An O atom (in HMgO; bonded to H and Mg, and to Zn of the surface) of the adsorbed product of the step O-Mg(C5H5)* + H2O → O-Mg(OH)* + CpH (earlier: MgCp2 binds at O-H and loses Cp as CpH) on a-InGaZnO4 with OH coverage of 6.9 nm⁻² (coverage 0.86 per nm²) was studied in r2SCAN ΔSCF on r2SCAN+rVV10 geometries (remark: its lab check passed, but had no case like this; one small patch, and a learned potential made the glass; the surface is metastable, as it has a lower form; the product may have lower forms), where its core-level O 1s binding energy (from the vacuum level of the adsorbate-free surface, calibrated to one measured line) equals 536.11 eV, its core-level O 1s binding-energy shift (relative to the substrate's own line) equals 1.56 eV, its initial-state part of the O 1s shift (relative to the substrate's own line) equals -0.07 eV and its final-state (screening) part of the O 1s shift (relative to the substrate's own line) equals 1.63 eV. Within PBEsol ΔSCF on r2SCAN+rVV10 geometries, an O atom (in H2O2; bonded to H and O; donating an H bond to O) of reacted O3 (split into H2O2 (with H2 from the slab, on Ru) and O (on Ru)) on Ru(0001) with one fcc-bound H atom per top-layer Ru atom (coverage 0.99 per nm²) (remark: other products may be lower) is found to have a core-level O 1s binding energy (from the Fermi level, calibrated to one measured line) of 531.71 eV. Within r2SCAN ΔSCF on r2SCAN+rVV10 geometries, an O atom (in C4H10AlO4; bonded to C and Al; accepting an H bond from O) of the adsorbed product of the step O-AlMe(OiPr)* + O3 → O-Al(OiPr)(CH2-OOOH)* (earlier: AlMe2(OiPr) monomer binds at O-H and loses Me as CH4) on α-cristobalite SiO2 (101) with silanol number α_OH = 4.9 nm⁻² (single silanols) (coverage 0.61 per nm²) (remark: its lab check passed, but had no case like this; the product may have lower forms) is found to have a core-level O 1s binding energy (from the vacuum level of the adsorbate-free surface, calibrated to one measured line) of 536.91 eV, a core-level O 1s binding-energy shift (relative to the substrate's own line) of -1.06 eV, an initial-state part of the O 1s shift (relative to the substrate's own line) of -0.83 eV and a final-state (screening) part of the O 1s shift (relative to the substrate's own line) of -0.23 eV. Within r2SCAN ΔSCF on r2SCAN+rVV10 geometries, a surface O atom (bonded to 2 H and Hf; donating an H bond to Cl, donating an H bond to O; 1.2 Å below the adsorbate-free surface's top heavy atom) beside intact adsorbed AlCl3 on a-HfO2 with OH coverage of 6.7 nm⁻² (coverage 0.84 per nm²) (remark: its lab check passed, but had no case like this; one small patch, and a learned potential made the glass; a bond of the surface opens) is found to have a core-level O 1s binding energy (from the vacuum level of the adsorbate-free surface, calibrated to one measured line) of 537.68 eV, a core-level O 1s binding-energy shift (relative to the substrate's own line) of 3.33 eV, an initial-state part of the O 1s shift (relative to the substrate's own line) of 1.79 eV and a final-state (screening) part of the O 1s shift (relative to the substrate's own line) of 1.54 eV. A surface O atom (bonded to H, and to Si of the adsorbate; donating an H bond to O; 0.9 Å below the adsorbate-free surface's top heavy atom) beside reacted SiCl2 (turned into Cl2HOSi (with OH from the slab, on Al)) on a-Al2O3 with OH coverage of 7.2 nm⁻² (coverage 0.90 per nm²) was studied in HSE06 ΔSCF on r2SCAN+rVV10 geometries (remark: its lab check passed, but had no case like this; one small patch, and a learned potential made the glass; the surface is metastable, as it has a lower form; other products may be lower), where its core-level O 1s binding energy (from the vacuum level of the adsorbate-free surface, calibrated to one measured line) equals 536.97 eV and its core-level O 1s binding-energy shift (relative to the substrate's own line) equals 0.98 eV. An O atom (bonded to N, and to Si of the surface) of intact adsorbed N2O on clean NiSi(010) (Pnma setting, b the shortest axis) (coverage 0.89 per nm²) was studied in RPBE ΔSCF on r2SCAN+rVV10 geometries (remark: its lab check passed, but had no case like this; the thin slab distorts; the surface is metastable, as it has a lower form; at best metastable, as a reacted form is lower; a bond of the surface opens), where its core-level O 1s binding energy (from the Fermi level, calibrated to one measured line) equals 531.06 eV. An O atom (bonded to O, and to Ir of the surface; one of 2 alike) of intact adsorbed O3 on bare Ir(111) (coverage 0.98 per nm²) was studied in PBEsol ΔSCF on r2SCAN+rVV10 geometries (remark: at best metastable, as a reacted form is lower), where its core-level O 1s binding energy (from the Fermi level, calibrated to one measured line) equals 530.76 eV. A surface O atom (bonded to H and Zn, and to Mo of the adsorbate; 0.7 Å above the adsorbate-free surface's top heavy atom) beside the adsorbed product of the step O-H* + MoO2Cl2 → O-MoO2Cl* + HCl on hydroxylated wurtzite ZnO(0001), with 5.6 bridging OH per nm² (coverage 0.92 per nm²) was studied in HSE06 ΔSCF on r2SCAN+rVV10 geometries (remark: its lab check passed, but had no case like this; the slab has an unscreened polarization field; the slab's own field lowers the top's lines by roughly 0.2 eV against the substrate's; the product may have lower forms), where its core-level O 1s binding energy (from the vacuum level of the adsorbate-free surface, calibrated to one measured line) equals 535.52 eV and its core-level O 1s binding-energy shift (relative to the substrate's own line) equals 2.40 eV.